With RPBE, we obtain for one Pt adatom at the A step of Au(111), the step with a square microfacet (remark: the same calculation in r2SCAN+rVV10 missed its lab check on metal adatoms) an adsorption energy of the adatom attached to the step from the lower terrace, free-atom reference (negative = bound) of -4.005 eV. With DFT (r2SCAN), we obtain for silicon on the hafnium site near the interface of o-Hf0.5Zr0.5O2(100) on a-SiO2 (6.3 Å into the orthorhombic Hf0.5Zr0.5O2 from interface 1, at a site bonded to 7 O, Fermi level at the VBM of orthorhombic Hf0.5Zr0.5O2, against Si and hcp Hf) (remark: one site in one model; not checked against measurements) a formation energy for a defect charge of +2 of 3.91 eV, a formation energy for a defect charge of +1 of 4.26 eV, a formation energy for a defect charge of 0 of 4.55 eV, a formation energy for a defect charge of -1 of 8.82 eV and a formation energy for a defect charge of -2 of 13.04 eV. With r2SCAN+rVV10, we obtain for AlEt3 adsorbed on hydroxylated wurtzite ZnO(0001), with 5.6 bridging OH per nm² (molecular adsorption, coverage 0.92 nm⁻²) (remark: the slab has an unscreened polarization field; at best metastable, as a reacted form is lower in r2SCAN+rVV10; a bond of the surface opens) a deformation energy of the surface of 0.90 eV, an adsorbate distortion energy of 0.78 eV, an interaction energy of adsorbate and substrate frozen in their adsorbed geometries of -4.41 eV and a dispersion component of the adsorption energy from the nonlocal correlation functional of -0.57 eV. With DFT (r2SCAN), we obtain for a Ga atom (bonded to 4 O at 1.80 to 1.90 Å) in amorphous GaZnO_x (Ga/Zn = 1/1) (defect-free, melt-quenched sample 5) (remark: such values missed their lab check; a learned potential made the glass) a ⁷¹Ga QCC (C_Q) of 15.8 MHz and an asymmetry parameter η of the electric field gradient tensor of 0.66. With r2SCAN+rVV10, we obtain for N2H4 on clean Ti(0001) (coverage 0.84 per nm², reacted: split into 2 × NH2 (on Ti), 1 N-N bond opened) (remark: this method missed its lab check; the slab's magnetism is unchecked; the slab's magnetism is probably much exaggerated; other products may be lower) a reactive chemisorption energy, gas-phase reference (negative = exothermic) of -5.49 eV. With HISS, we obtain for Te on O's site in bixbyite In2O3 (space group Ia-3) (net spin 0 μB at charge +2 and 1 μB at charge +1) (remark: one charge is never the lowest (negative U); the host also self-traps holes; from an extrapolated curve; such barriers missed their lab check, and real ones can be far lower) a Marcus barrier for valence-band hole capture by the +1 charge state of 0.48 eV. Calculations on the reaction O-H* + AlMe3 → O-AlMe2* + CH4 (first ligand exchange) on SiO2(10-10) face of α-quartz with a vicinal silanol density of 7.6 per nm² (lateral cell area of 1.31 nm²) with RPBE//r2SCAN+rVV10 (remark: not checked against measurements) yield an adsorption energy prior to reaction, negative for binding of -0.08 eV, a net reaction energy including product desorption, from separated reactants to separated products of -1.96 eV, an energy change from separated reactants to products still adsorbed on the surface of -1.83 eV and an energy cost of desorbing the gaseous product from the surface of -0.13 eV. Calculations on TiI4 on clean monoclinic HfO2(-111) (molecular adsorption, coverage 0.76 nm⁻²) with ωB97M-V//r2SCAN+rVV10 (remark: not checked against measurements; at best metastable, as a reacted form is lower in r2SCAN+rVV10) yield an adsorbate binding energy Eb (more negative = stronger binding) of -3.67 eV. With ωB97M-V//ωB97X-D3(BJ), we obtain for the gas-phase proton-transfer reaction TiH2F2 + H2 → TiH3F + HF (remark: this method missed its lab check on transition metals' reaction enthalpies) a ΔHr(T = 298 K) of 218.8 kJ/mol, a ΔrG(100 °C, 1 bar) of 212.2 kJ/mol, a ΔrG(200 °C, 1 bar) of 210.6 kJ/mol, a ΔrG(300 °C, 1 bar) of 209.1 kJ/mol and a ΔrG(400 °C, 1 bar) of 207.7 kJ/mol. Calculations on the reaction Si-H* + SiH2(NMe2)2 → Si-SiH2(NMe2)* + HNMe2 (ligand exchange on a hydrogen-ended surface) on H-terminated Si(100)-(2×1) with one H per dimer atom (lateral cell size 1.18 nm²) with RPBE//r2SCAN+rVV10 (remark: not checked against measurements; a higher saddle may lie on the way) yield an Ea (from the adsorbed state) of 0.80 eV, a ΔE‡ relative to separated reactants of 1.30 eV and a backward barrier from an intermediate of 0.19 eV. Calculations on gaseous TeOF3 (name: trifluorooxotellurium) with binary-encounter-Bethe (BEB) theory on G0W0 levels//ωB97X-D3(BJ) (remark: not checked against measurements) yield a kiz (Maxwellian, Te = 2 eV) of 3.7e-17 m³/s, a kiz (Maxwellian, Te = 3 eV) of 5.4e-16 m³/s, a kiz (Maxwellian, Te = 5 eV) of 5.5e-15 m³/s and a kiz (Maxwellian, Te = 10 eV) of 4e-14 m³/s. Calculations on an ordered monolayer of the thiol C18H38S (R-SH → RS* + ½ H2, R = octadecyl) on bare TiC(100) (3.57 molecules per nm², 1 per cell) with rev-vdW-DF2 (remark: this kind of calculation missed its lab check) yield a d_SAM (top uncoated-surface atom to top adsorbate atom, excl. H) of 15.8 Å. Calculations on a Mg dopant on a Zr site neighboring a C dopant on an O site in monoclinic zirconium(IV) oxide (charge -2, on the O site with 3 Zr at 2.05 to 2.16 Å, atom: Mg with 6 O at 2.03 to 2.32 Å, part of the defect) with r2SCAN ΔSCF (remark: such values missed their lab check, which had only other elements; the frozen core may make Mg's shifts 10 to 20% too large) yield a Mg 2p core-level shift with respect to Mg_Zr in the -2 charge state of 0.11 eV, an initial-state contribution to the Mg 2p core-level shift relative to substitutional Mg on the Zr site in charge state -2 of 0.15 eV and a final-state component of the Mg 2p CLS (vs. Mg_Zr with q = -2) of -0.04 eV. Calculations on a Cu dopant on a B site in c-boron nitride (total magnetic moment 1 μB for q = -1 and 0 μB for q = -2) with DFT (r2SCAN) (remark: such values missed their lab check) yield a full width at half maximum of the emission band at 0 K for electron capture at charge -1 of 0.53 eV and a 0 K emission peak width (FWHM) for capture of a VBM hole by the -2 charge state of 0.52 eV. Calculations on a free-standing Hf0.5Zr0.5O2 slab (parent phase: tetragonal P42/nmc, orientation: (100), cation layers: 8) (planes indexed in a 3.6 × 3.6 × 5.2 Å lattice, alternating hafnium and zirconium planes, NH replacing oxygen at 1 site(s) per 37 Å² on each face) with r2SCAN+rVV10 (remark: not checked against measurements; it may have no barrier to the lower form; only metastable) yield a surface formation energy (mean of both faces, relative to the crystal and free NH3 and H2O at 0 K) of 2.28 J/m2, an E − E_ref (ref.: bulk monoclinic P21/c with isolated NH3 and H2O at 0 K) of 753.2 meV per cation and a ΔE above the lowest-energy configuration found for the same film of 45 meV per cation. With r2SCAN on r2SCAN+rVV10 geometries, we obtain for one Xe atom in a-Si:H with C_H = 10 at.% (simulation cell: H12Si108) (most stable site in a single supercell, center 2.55 Å from the nearest unperturbed host atom, shortest guest–host distance d(Xe–H) = 2.72 Å) (remark: not checked against measurements; a learned potential made the glass) a gas insertion energy E_ins (w.r.t. the free gas, negative for binding) of 0.21 eV.